Simulation summary

| formula | space group | system | functional | remark | result |
|---|---|---|---|---|---|
| Cd5S4Se | Cm | - | WC | - | hole effective mass m_h* harmonically averaged over directions 0.269 mₑ |
| HfTi3Si3Ge | Pm | +1.2% biaxial strain in the (010) plane | PBE | - | density of states within about 0.2 eV of the Fermi energy 0.328 states/eV per atom; E(ε) − E(0) 3.401 meV/atom; mean in-plane stress σ_∥ (positive = tensile) 2.889 GPa |
| Ti2Hf3Nb2C7 | Imm2 | +0.75% biaxial strain in the (001) plane | PBEsol | - | longest C–X distance (X = first-shell neighbor) 2.297 Å; lattice strain Δd/d_0 of the (001) planes -0.390 % |
| HfCoNiSi2 | I-4m2, no. 119 | uniaxial strain ε = -1.5% along [001] | MACE-MPA-0 (machine-learned potential) | - | average volume per atom 13.5 A^3/atom |
| BeNiO2 | P3m1, no. 156 | - | PBE | - | crystal density 4.737 g cm⁻³; average nearest-neighbor distance 1.725 Å; length of lattice vector a 2.792 Å; c 5.179 Å; mean Ni-site bond distance (CN = 4) 1.942 Å |
| NiO | R-3m, no. 166 | - | AM05+U | - | magnetization M 0.00 μB per atom |
| ordered Ga0.5Al0.5 | R-3m, no. 166 | (10-10) biaxial strain, ε = -3% | PBE | doubtful | c 13.39 Å |
| InGa3TeSe3 | P3m1 | - | PBE+D3(BJ) | - | length of lattice vector a 3.900 Å; c 16.39 Å; crystal density 5.293 g cm⁻³; average nearest-neighbor distance 2.545 Å; minimum first-shell coordination distance d_min of In 2.613 Å; longest In–X distance (X = first-shell neighbor) 2.781 Å |
| TiNbO4 | Cmmm | +3% biaxial strain in the (001) plane | PBEsol | - | length of lattice vector a 6.820 Å; length of lattice vector b 6.962 Å; c 2.884 Å; crystal density 4.966 g cm⁻³; average nearest-neighbor distance 2.007 Å; minimum first-shell coordination distance d_min of Nb 2.039 Å |
| WMoN2 | P-6m2 | -2% biaxial strain in the (0001) plane | BLYP | - | density of states within about 0.2 eV of the Fermi energy 0.598 states/eV per atom; average band velocity magnitude at E_F 5.787 10⁵ m/s; E(ε) − E(0) 16.66 meV/atom; mean in-plane stress σ_∥ (positive = tensile) -12.53 GPa |
| EuFe6Sn4Ge2 | P6/mmm, no. 191 | - | PBE+U | - | ΔH_f -0.11 eV atom⁻¹ |
| Zn7S3Se2Te2 | Imm2 | - | SevenNet-l3i5 (machine-learned potential) | - | average volume per atom 23.7 A^3/atom |